First-principles data

At the r2SCAN with HSE06 band edges level, the Ti(i) defect in tetragonal BaTiO3 (P4mm) (remark: further charges may be stable; By its imaginary polar vibration the perfect crystal would distort at 0 K, and these numbers are for the undistorted form) shows a crossing-point barrier for nonradiative multiphonon hole capture by the center in charge state +3 of 0.74 eV.
According to r2SCAN with HSE06 band edges, vanadium replacing Sc in F1 O3 Sc1 Te1 (Pnna) (site 4d at 0.07 0.25 0.25) has a classical ΔEb for nonradiative electron capture at charge +1 of 0.49 eV.
At the r2SCAN with HSE06 band edges level, the Nb(Sn) defect in Al1 O6 Sb1 Sn1 (P-31c) (remark: further charges may be stable) shows a crossing-point barrier for nonradiative multiphonon hole capture by the center in charge state 0 of 1.80 eV.
According to r2SCAN with HSE06 band edges, the Mo(V) defect in Ba1 O8 Te1 V2 (P21/c) (site 4e at 0.49 0.16 0.41) has a crossing-point barrier for nonradiative multiphonon hole capture by the center in charge state 0 of 0.54 eV.
According to r2SCAN with HSE06 band edges, vanadium replacing As in Al2 As2 Ga2 O9 (Pbam) has a classical ΔEb for nonradiative electron capture at charge +1 of 0.79 eV.
According to r2SCAN with HSE06 band edges, the Nb(Ti) defect in O9 P2 Sr2 Ti1 (Cc) (remark: further charges may be stable) has a crossing-point barrier for nonradiative multiphonon hole capture by the center in charge state 0 of 2.61 eV.
According to r2SCAN with HSE06 band edges, the Nb(Zr) defect in La2 O7 Zr2 (C2/m) has a crossing-point barrier for nonradiative multiphonon hole capture by the center in charge state 0 of 2.73 eV.
According to r2SCAN with HSE06 band edges, the Ti(i) defect in O4 Sn2 Ti1 (P42/mbc) has a crossing-point barrier for nonradiative multiphonon hole capture by the center in charge state +3 of 0.25 eV.
According to r2SCAN+rVV10 with HSE06 band edges, the O(Sb) defect in Ba3 N2 Sb2 Sr3 (P63/mmc) (site 2a at 0 0 0) (remark: further charges may be stable) has a crossing-point barrier for nonradiative multiphonon hole capture by the center in charge state 0 of 0.18 eV.
According to r2SCAN with HSE06 band edges, the Co(U) defect in K2 O4 U1 (I4/mmm) has a classical ΔEb for nonradiative electron capture at charge -1 of 0.51 eV.
At the DD-RSH-CAM level, vanadium replacing Ga in Ga1 In1 O4 Zn1 (R3m) shows a crossing-point barrier for nonradiative multiphonon hole capture by the center in charge state 0 of 0.41 eV and a PL peak position for radiative hole capture by the 0 charge state of 1.49 eV.
At the r2SCAN with HSE06 band edges level, the Mn(Mg) defect in H1 Mg1 N1 (P6/m) (site 6j at 0.07 0.43 0) shows a classical ΔEb for nonradiative electron capture at charge +1 of 0.18 eV.
At the r2SCAN with HSE06 band edges level, interstitial O in RbSmO2 (R-3m) shows a crossing-point barrier for nonradiative multiphonon hole capture by the center in charge state -2 of 0.53 eV.
According to r2SCAN with HSE06 band edges, the Si(B) defect in B2 Ba2 Mg1 O6 (R-3m) has a crossing-point barrier for nonradiative multiphonon hole capture by the center in charge state 0 of 0.42 eV.
At the r2SCAN with HSE06 band edges level, F on O's site in KNaLaNbO5 (P4/nmm) (site 8j at 0.02 0.02 0.68) (remark: further charges may be stable) shows a crossing-point barrier for nonradiative multiphonon hole capture by the center in charge state 0 of 1.44 eV.
At the r2SCAN with HSE06 band edges level, the Sn(Bi) defect in Bi1 O3 Sc1 (R3c) shows a classical ΔEb for nonradiative electron capture at charge 0 of 0.27 eV.
At the r2SCAN with HSE06 band edges level, the F(O) defect in monoclinic Ba2BiTaO6 (site 8j at 0.03 0.27 0.31) (remark: The perfect crystal gains by a distortion that a defect or a carrier set off in another calculation, so it is probably unstable at 0 K, and these numbers are for the undistorted form) shows a crossing-point barrier for nonradiative multiphonon hole capture by the center in charge state 0 of 0.34 eV.
According to r2SCAN with HSE06 band edges, interstitial N in CdGeN2 (Pna21) (remark: further charges may be stable) has a classical ΔEb for nonradiative electron capture at charge +2 of 0.07 eV.
According to r2SCAN with HSE06 band edges, the Sb(Ge) defect in Ba1 Ga2 Ge2 O8 (P21/c) (site 4e at 0.44 0.7 0.07) has a crossing-point barrier for nonradiative multiphonon hole capture by the center in charge state 0 of 0.52 eV.
At the r2SCAN with HSE06 band edges level, interstitial Ge in GeTa2O6 (Cc) (remark: further charges may be stable) shows a classical ΔEb for nonradiative electron capture at charge +4 of 0.37 eV.
At the r2SCAN with HSE06 band edges level, the Bi(Mg) defect in Bi2 Mg4 O9 (P-3c1) (site 4d at 1/3 2/3 0.02) (remark: further charges may be stable) shows a crossing-point barrier for nonradiative multiphonon hole capture by the center in charge state +2 of 0.39 eV and a PL peak position for radiative hole capture by the +2 charge state of 1.03 eV.
At the r2SCAN with HSE06 band edges level, vanadium replacing Ga in Bi3 Ga5 O12 (Ia-3d) (site 24d at 0.38 0 0.25) (remark: further charges may be stable) shows a crossing-point barrier for nonradiative multiphonon hole capture by the center in charge state +1 of 0.52 eV.
At the r2SCAN with HSE06 band edges level, vanadium replacing Mg in α-Mg3N2 (remark: further charges may be stable) shows a crossing-point barrier for nonradiative multiphonon hole capture by the center in charge state +2 of 0.15 eV.
According to r2SCAN with HSE06 band edges, Br on O's site in Ba2(BO3)Br (P-3m1) has a crossing-point barrier for nonradiative multiphonon hole capture by the center in charge state 0 of 0.15 eV, a PL peak position for radiative hole capture by the 0 charge state of 1.06 eV and a FWHM at room temperature of the luminescence from hole capture by a centre of charge 0 of 0.98 eV.